Crystal  Space group  System  Method  Remark  Result
adsorbate-free Ir(111)  -  F atom (bonded to Ta; 3.1 Å above the adsorbate-free surface's top heavy atom; one of 2 alike) of intact adsorbed TaF5, surface coverage 0.98 nm⁻²  PBEsol ΔSCF on r2SCAN+rVV10 geometries  not checked against measurements  ΔE_B(F 1s) + Φ(adsorbate-free surface), relative to the average over 5 F bonded to Ta in gaseous TaF5 -3.00 eV
bixbyite-phase Y2O3(111) after hydroxylation, with 3.1 OH/nm² in bridging positions  -  F atom (in C2F3O2; bonded to C, and to Y of the surface) of the adsorbed product of the step OH* + CF3COOH → O2CCF3* + H2O, surface coverage 0.52 nm⁻²  PBEsol ΔSCF on r2SCAN+rVV10 geometries  not checked against measurements; the product may have lower forms  F 1s binding energy shift relative to F bonded to C in gas-phase CF3COOH -1.68 eV
hexagonal lanthanum(III) oxide  #164  complex formed by a substitutional F impurity at the O site and a substitutional Ge impurity at the La site, charge 0, on the O site with 4 La at 2.37 to 2.45 Å, atom: F with 3 La at 2.46 to 2.50 Å, 3 O at 2.81 to 3.09 Å and 1 Ge at 3.05 Å, part of the defect  HSE06 ΔSCF on r2SCAN geometries  such values missed their lab check, which had only other elements  ΔE_B(F 1s) relative to F_O (q = +1) -0.63 eV
bare AlN(10-10)  -  F atom (bonded to C; F-C 1.36 Å; one of 3 alike) of intact adsorbed hexafluorobutadiene, coverage 1.08 per nm²  PBEsol ΔSCF on r2SCAN+rVV10 geometries  not checked against measurements; at best metastable, as a reacted form is lower  F 1s core-level shift vs. the mean of the 3 F atoms bonded to C in gas-phase C4F6 -2.82 eV